amorphous InGaZnO4 of low density (4.75 g/cm³), In atom (neighbours O at 2.07, 2.07, 2.10, 2.13 and 2.30 Å; nearest metal Zn at 2.82 Å; 2.6 Å from the defect) at an O vacancy holding one H (charge 0; as H on metal; the missing O was bonded to 2 In, 1 Ga and 1 Zn; nearest metals Zn at 2.0 Å, Ga at 2.2 Å, In at 2.6 Å, In at 2.9 Å and Ga at 3.2 Å) by r2SCAN (remark: not checked against measurements; a learned potential made the glass; this method's Ga and In couplings were 30 to 70% too small in two measured radicals; the isotropic part lacks core polarization; this form is never the stable one in HSE06) => a$_{iso}$(¹¹⁵In) 346 MHz, principal value of A(¹¹⁵In) with the smallest magnitude 339 MHz, ¹¹⁵In hyperfine interaction along the principal axis of second-strongest coupling 340 MHz, A$_{max}$(¹¹⁵In) (hyperfine principal value of largest magnitude) 359 MHz